Calculated properties

Compound & Symmetry & Method & Energy relative to the P4/mmm phase [meV per atom] \\
\hline
cubic Ba2ZrTiO6 & Fm-3m & r2SCAN & -18.10 \\